Computed values

formula  symmetry  system  theory  result
ordered Hf0.5Zr0.5O2  P-1  Na_Zr defect, ordered alloy  HSE  distance from the Na atom to its nearest neighbour, O (charge +1) 2.05 Å; displacement of the Na atom from the lattice site (charge +1) 0.68 Å; distance from the Na atom to its nearest neighbour, O (charge 0) 2.15 Å; displacement of the Na atom from the lattice site (charge 0) 0.28 Å; distance from the Na atom to its nearest neighbour, O (charge -1) 2.19 Å; displacement of the Na atom from the lattice site (charge -1) 0.21 Å
β-Ga2O3  C2/m  Na_Ga defect, 4i Wyckoff site, 6 O neighbours, mean distance 1.99 Å  DD-RSH-CAM  distance from the Na atom to its nearest neighbour, O (charge +4) 2.09 Å; displacement of the Na atom from the lattice site (charge +4) 0.17 Å; distance from the Na atom to its nearest neighbour, O (charge +3) 2.15 Å; displacement of the Na atom from the lattice site (charge +3) 0.87 Å; distance from the Na atom to its nearest neighbour, O (charge +2) 2.13 Å; displacement of the Na atom from the lattice site (charge +2) 0.45 Å